DFT results

Crystal, Space group, System, Method, Result
Ni3Cu6Ag2Au2Al6, I4/mmm, "(110) surface, slab: large", "learned potential, on a structure that it relaxed and DFT didn't", "adsorption energy of O by a learned potential, on a structure that it relaxed and DFT didn't -0.61 eV"
CsCo20As6, Cmmm, -, r2SCAN, elongation of the equilibrium shape 1.02; share of the equilibrium shape on its main form of face 76 %; mean surface energy of the equilibrium shape 0.52 J/m²